InScTe3 in Cmc2_1 was studied in r2SCAN+D3(BJ), where its electron effective mass equals 0.48 m_e.
Within DFT (r2SCAN), Al3O6Sc in R-3 is found to have an electron effective mass of 0.48 m_e.
SnZnO2 in P21/m was studied in rev-vdW-DF2, where its electron effective mass equals 0.43 m_e.
CH8N4O4Te in P-1 (+1% biaxial strain parallel to (100)) was studied in r2SCAN+D3(BJ), where its electron effective mass equals 1.01 m_e.
Within DFT (r2SCAN), Hg2MgSeTe3Zn in Aem2 is found to have an electron effective mass of 0.08 m_e.
AlHRbSb in P6_3mc was studied in DFT (LDA), where its electron effective mass equals 0.38 m_e.
BiInSe3 in R3m was studied in rVV10 (remark: doubtful), where its electron effective mass equals 0.21 m_e.
Within hybrid DFT (HSE06), Mg4CdZnS6 in P2/m (at 4 GPa) is found to have an electron effective mass of 0.31 m_e.
Within DFT (r2SCAN), Ag2AsCs4P in Amm2 (-1.6% biaxial strain parallel to (100)) (remark: doubtful) is found to have an electron effective mass of 0.40 m_e.
C10H6I6N2O2 in P-1 was studied in TASK (remark: doubtful), where its electron effective mass equals 4.47 m_e.
Within AM05, GeMgS3 in Pnma is found to have an electron effective mass of 0.45 m_e.
Within HISS, MnN4PZn2 in Amm2 is found to have an electron effective mass of 0.53 m_e.
C6H6AlIO2 in P-1 (at 2 GPa) was studied in rev-vdW-DF2 (remark: doubtful), where its electron effective mass equals 3.42 m_e.
NSbSr2Zn in P2_1/m was studied in DFT (PBEsol), where its electron effective mass equals 0.60 m_e.
SiF4 in C2/c (+2% biaxial strain in the (001) plane, other dimensions held) was studied in HSE06+D3, where its electron effective mass equals 0.65 m_e.
Within DFT (PBEsol), GaO4Sb in P1 is found to have an electron effective mass of 0.22 m_e.
Within HSE06+D3(BJ), BrClFH3Pb in Pnma (at 2 gigapascals) is found to have an electron effective mass of 0.90 m_e.
Within hybrid DFT (HSE06), CdF4Pb in P4/mmm (at 20 gigapascals) is found to have an electron effective mass of 0.44 m_e.
Within DFT (r2SCAN), MoO4Zn in Cmcm (remark: doubtful) is found to have an electron effective mass of 3.68 m_e.
SSeTe2Zn4 in Cm (-0.8% strain applied along the [001] axis) was studied in hybrid DFT (HSE06), where its electron effective mass equals 0.16 m_e.
Within TASK, AlAs4Ga2In in I-4 is found to have an electron effective mass of 0.10 m_e.
Within SCAN, K3O4Sb in P-43n (-3% biaxial strain parallel to (001)) is found to have an electron effective mass of 0.49 m_e.
CsIF2 in P63/mmc was studied in BEEF-vdW, where its electron effective mass equals 0.93 m_e.
cubic CsPbBr3 in Pm-3m (-1.5% uniaxial strain along [001]) was studied in DFT (PBEsol), where its electron effective mass equals 0.19 m_e.
Within r2SCAN+D3(BJ), C4H6N4O3S2 in P-1 (at 2 GPa) (remark: doubtful: the cell isn't fully relaxed) is found to have an electron effective mass of 2.63 m_e.
Within DFT (PBEsol), ordered Sn0.625Ge0.375O in I4mm (with the lattice vectors of Pb5Ge3O8) is found to have an electron effective mass of 0.30 m_e.
Within rVV10, ordered Mo0.75W0.25S2 in Imm2 (remark: doubtful) is found to have an electron effective mass of 0.66 m_e.
Within MVS, KRhSe2 in R-3m (-1% uniaxial strain along [0001]) is found to have an electron effective mass of 0.38 m_e.
AlB2In2N5 in Cm was studied in DFT (r2SCAN), where its electron effective mass equals 0.29 m_e.
Within DFT (r2SCAN), In4C2SSe in I-4 is found to have an electron effective mass of 0.08 m_e.
Sn2BiNbO6 in R3 was studied in rev-vdW-DF2, where its electron effective mass equals 1.21 m_e.
Within HSE06+D3(BJ), C12H12N2Te2 in P-1 is found to have an electron effective mass of 1.14 m_e.